| Formula | Space group | Case | Method | Quadrupole coupling eQVzz/h of ²⁷Al [MHz] | Net spin on the atom (in its Voronoi cell) [electrons] |
|---|---|---|---|---|---|
| corundum (Al2O3) | - | Zn(Al)-H(i) associate, charge +2, spin 1, about C1 symmetry, nucleus: Al with 6 O at 1.83 to 2.02 Å, 2.0 Å from the atom with the most spin | r²SCAN on HSE06 geometries | 5.35 | -0.011 |
| wurtzite AlN | P63mc | S on N's site next to a vacancy of Al, charge -1, spin 1/2, about C1 symmetry, nucleus: Al with 4 N at 1.87 to 1.89 Å, 1.87 Å from the atom with the most spin | PBEsol on HSE06 geometries | 2.92 | 0.001 |